Computed values

* Ga2Al4NSb5 (P3m1): PET-OMAD-S (machine-learned potential) frequency of the lowest Γ-point optical mode (negative values denote imaginary frequencies) -127.5 cm⁻¹
* 2H-WSSe (P63mc), -1% biaxial strain in the (0001) plane: PET-OMAD-S+D3(BJ) (machine-learned potential) V/N 17.3 A^3/atom
* Nb4CN3 (P3m1): PET-MAD-S 1.6 (machine-learned potential) V/N 11.1 A^3/atom
* MgCd6O7 (C2/m): PBEsol V/N 12.5 A^3/atom
* CsAgF3 (I4/mcm), +0.8% biaxial strain in the (001) plane: WC electronic density of states near the Fermi level (within about 0.2 eV) 0.217 states/eV per atom, ΔE vs. the undeformed cell -0.044 meV per atom, average in-plane stress (tensile positive) 0.357 GPa
* Pb6S3SeTe2 (P3m1): PET-OMat-S (machine-learned potential) (remark: doubtful: it relaxed to a cell whose proportions differ from the given one's by over 8%) E_form -0.39 eV atom⁻¹
* Mo2S3Se, sheet, -0.5% biaxial strain in its plane: HSE06@PBE (remark: doubtful) valence band maximum below the vacuum level 5.64 eV
* SnGeSiO6 (P2): r2SCAN electron effective mass 0.50 m0
* LiAg7 (Fm-3m), strained +4.5% in shear between [001] and [110]: GFN1-xTB (tight binding) ΔE vs. the undeformed cell 2.835 meV per atom, shear stress component 1.228 GPa
* W2CTa (R-3m): PET-OMAD-S (machine-learned potential) elastic stiffness coefficient c11 358.7 GPa, elastic stiffness coefficient c12 197.4 GPa, elastic stiffness coefficient c13 227.9 GPa, elastic stiffness coefficient c33 358.8 GPa, elastic stiffness coefficient c44 -6.61 GPa
* CuPt-ordered AlGaAs2: GFN1-xTB (tight binding) GH 28.96 GPa, isotropic Young's modulus in the Voigt–Reuss–Hill (VRH) scheme 75.08 GPa, isotropic Poisson ratio (VRH) 0.296, Vickers hardness HV from an empirical formula 4.374 GPa, longitudinal sound speed in the polycrystalline material 4.721 km s⁻¹, shear sound speed (polycrystalline) 2.541 km s⁻¹
* Ga6O (R-3m): MACE-MPA-0 (machine-learned potential) V/N 21.2 A^3/atom